## La2Zn2AsSbO2 (space group P4mm)
r2SCAN+D3(BJ)-ATM results
remark: doubtful: it includes the strain energy of another functional's geometry
formation energy: -2.02 eV/atom

## Sc3SiS2 (space group Immm), neutral H interstitial, 30-atom cell, from the pure elements
GGA-PBEsol results
formation energy: 0.27 eV

## Al₄W (space group Cm, #8), Na_W (11-fold site), on 1 of 6 sublattice sites
r²SCAN results
lattice constant a: 5.293 Å
lattice constant b: 17.82 Å
lattice constant c: 5.225 Å
mean distance from the doped site to its 11 nearest neighbours: 2.891 Å
change in volume per atom: 2.451 %

## CaCl₆CsMn (space group C2, #5), (100) facet, 13.8 Å thin film
LDA results
largest spin moment on one atom: 3.712 μB

## RuSiTa (space group Pnma, #62), (010) facet, 3.8 Å thin film
r²SCAN results
surface energy: 2.70 J/m2

## OSc₃Sn (space group P4/mbm, #127), (100) facet, 6.2 Å thin film
r2SCAN+rVV10 results
work function: 2.70 eV

## NbTa₄Te₄ (space group I4/m, #87)
GGA-PBEsol results
remark: doubtful: the cell and its end members may not have kept one structure
energy of mixing from Nb5Te4 and Ta5Te4 in the I4/m structure: 25.20 meV/atom

## CaCs₂F₄ (space group I4/mmm, #139), Rb_Cs, on 1 of 10 sublattice sites
r2SCAN+D3(BJ)-ATM+SOC results
remark: doubtful: it includes the strain energy of another functional's geometry
substitution energy: 0.12 eV

## InSn (space group Pmmn, #59)
mBEEF results
density of states within about 0.4 eV of the Fermi level: 0.459 states/eV per atom

## ordered Cd₀.₂₅Zn₀.₇₅Se₀.₅Te₀.₅ (space group Amm2, #38), Al_Zn (site 1 of 2), 8.33% Al-doped
r²SCAN results
lattice constant a: 4.256 Å
lattice constant b: 8.581 Å
lattice constant c: 12.03 Å
mean distance from the doped site to its 4 nearest neighbours: 2.568 Å
change in volume per atom: 1.293 %

## SbN2F5 (space group Immm), As substituting for N, 1 in 8
r2SCAN+D3(BJ) results
substitution energy: 2.88 eV

## Sn₂Sr₅ (space group C2/c, #15)
r²SCAN results
shortest distance between two atoms: 3.343 Å

## La₂N₄W (space group Fddd, #70), (010) facet, 13.3 Å thin film
HSE06 results
theoretical band gap: 2.09 eV

## Co₄Fe₅Pd (space group P4/m, #83)
r²SCAN results
density of states within about 0.2 eV of the Fermi level: 0.643 states/eV per atom
spin polarisation near the Fermi level: -59.33 %
largest spin moment on one atom: 3.159 μB

## RhSb (space group Pnma, #62), (001) facet, 12.6 Å thin film
HSEsol results
work function: 4.77 eV

## IrLuSn (space group P-62m, #189), (10-10) facet, 12.9 Å thin film
optB88-vdW results
remark: doubtful: it includes the strain energy of another functional's geometry
surface energy: 1.43 J/m2

## Nb2WS4Se2 (space group Cm), sheet, 1 layer
HSE06+D3(BJ) results
remark: doubtful: it includes the strain energy of another functional's geometry
formation energy: -0.89 eV/atom

## Au₃Cu₂Ge (space group P4/mmm, #123)
GGA-PBEsol results
remark: without LO-TO splitting
highest zone-center phonon frequency: 179 cm-1

## BrCl₅Rb₂Ru (space group I4mm, #107), (100) facet, 7.0 Å thin film
GGA-PBEsol results
theoretical band gap: 0.00 eV

## PdMoP2 (space group P63/mmc), neutral Pd vacancy, 32-atom cell
r²SCAN results
mean outward shift of the defect site's first shell of neighbours: -0.033 Å
largest shift of a host atom: 0.045 Å

## Co3Ga2Al2 (space group R-3m), (0001) surface, 6.4 Å film
GGA-PBEsol results
density of states within about 0.2 eV of the Fermi level: 0.694 states/eV per atom

## Ba2CuTeO6 (space group I4/mmm), Nb substituting for Te, 1 in 4
GGA-PBEsol results
density of states within about 0.4 eV of the Fermi level: 0.283 states/eV per atom
net spin moment of the cell: 4.926 μB
largest spin moment on one atom: 0.713 μB

## CoGa₃Zr₂ (space group P6₃/mmc, #194)
MACE-MPA-0 (machine-learned potential) results
shear modulus (Hill average): 75.65 GPa
Young's modulus (Hill average): 194.9 GPa
elastic constant C11: 241.5 GPa
elastic constant C12: 100.1 GPa
elastic constant C13: 106.9 GPa
elastic constant C33: 270.0 GPa

## RuPt2CuAl2 (space group P-4m2), neutral Cu interstitial, 24-atom cell, from the pure elements
HSE06 results
remark: doubtful: it includes the strain energy of another functional's geometry
formation energy: -1.54 eV

## ordered SnGe₁.₅Si₀.₅N₄ (space group Imm2, #44), V_N (q = 0) (next to 2 Ge and 2 Sn), supercell size: 28 atoms, reference: pure elements
HSE06 results
remark: doubtful: it includes the strain energy of another functional's geometry
formation energy: 2.01 eV

## AsAuSr (space group P6₃/mmc, #194)
GGA-PBEsol results
volume: 24.0 Å³/atom

## Cs₂MnSnTe₄ (space group Fddd, #70), (001) facet, 6.3 Å thin film
HSE06 results
ionization energy: 4.79 eV

## C₂NbTi (space group P4/mmm, #123), (110) facet, 8.8 Å thin film
optB88-vdW results
remark: doubtful: it includes the strain energy of another functional's geometry
surface energy: 1.70 J/m2

## MoNiB2 (space group P21/m), neutral C interstitial, 32-atom cell
r²SCAN results
density of states within about 0.4 eV of the Fermi level: 0.314 states/eV per atom

## Ge₆Ti₂V (space group C222, #21), (001) facet, 13.4 Å thin film
GGA-PBEsol results
theoretical band gap: 0.00 eV

## V2Pd3 (space group Cmcm)
r²SCAN results
volume: 14.1 Å³/atom

## AuBa₈In₂ (space group C2/m, #12)
r2SCAN+SOC results
volume: 44.8 Å³/atom